Within r2SCAN meta-GGA, CaCu5Al7 (Imm2) is found to have an occupation n_3d per Cu atom of 9.7, a Cu 3d-band center vs. E_F (occupied states) of -3.91 eV, an occupation n_3p per Al atom of 2.5 and an Al 3p-band center vs. E_F (occupied states) of -3.92 eV.

BaSr2Ga2Sn2 (Immm) was studied in r2SCAN meta-GGA, where its occupation n_5s per Sn atom equals 1.5, its Sn 5s-band center vs. E_F (occupied states) equals -7.19 eV, its occupation n_5p per Sn atom equals 3.6 and its Sn 5p-band center vs. E_F (occupied states) equals -1.79 eV.

Within r2SCAN meta-GGA, the Y-Sn compound Y2Sn3 (P4/m, #83) is found to have an occupation n_4d per Y atom of 2.2, an Y 4d-band center vs. E_F (occupied states) of -2.13 eV, an occupation n_5s per Sn atom of 1.4, a Sn 5s-band center vs. E_F (occupied states) of -7.32 eV, an occupation n_5p per Sn atom of 2.7 and a Sn 5p-band center vs. E_F (occupied states) of -2.53 eV.

CrCoB (chromium cobalt boride) (Pnma, #62) was studied in r2SCAN meta-GGA, where its occupation n_3d per Cr atom equals 5.0, its Cr 3d-band center vs. E_F (occupied states) equals -2.30 eV, its occupation n_3d per Co atom equals 7.8, its Co 3d-band center vs. E_F (occupied states) equals -2.31 eV, its occupation n_2p per B atom equals 2.7 and its B 2p-band center vs. E_F (occupied states) equals -4.02 eV.

Ag2NCl3 (C2/m) was studied in r2SCAN+rVV10, where its occupation n_4d per Ag atom equals 9.7, its occupied Ag 4d band centre relative to the VBM equals -2.84 eV, its occupation n_2p per N atom equals 3.1, its occupied N 2p band centre relative to the VBM equals -6.54 eV, its occupation n_3p per Cl atom equals 5.5 and its occupied Cl 3p band centre relative to the VBM equals -2.77 eV.

Within r2SCAN meta-GGA, Ba2InO3F (P4/nmm) is found to have an occupation n_2p per O atom of 5.2, an occupied O 2p band centre relative to the VBM of -1.55 eV, an occupation n_2p per F atom of 5.8 and an occupied F 2p band centre relative to the VBM of -4.00 eV.

Within r2SCAN meta-GGA, Sc5PtGa4 (P4/mmm) is found to have an occupation n_3d per Sc atom of 1.9, a Sc 3d-band center vs. E_F (occupied states) of -2.25 eV, an occupation n_5d per Pt atom of 9.0, a Pt 5d-band center vs. E_F (occupied states) of -3.92 eV, an occupation n_4s per Ga atom of 1.2 and a Ga 4s-band center vs. E_F (occupied states) of -6.80 eV.

Within r2SCAN meta-GGA, LiPuOTe (P4/nmm, #129) is found to have an occupation n_5s per Te atom of 1.7, an occupied Te 5s band centre relative to the VBM of -11.40 eV, an occupation n_5p per Te atom of 4.9 and an occupied Te 5p band centre relative to the VBM of -2.90 eV.